First-principles data

Compound	Space group	Method	Canting angle [°]	Weak moment per magnetic atom [μB]	Weak magnetisation μ0M [mT]
La3BeCrS7	P63	the calculation of canting by spin-orbit coupling (symmetry alone)	0.00	0.000	0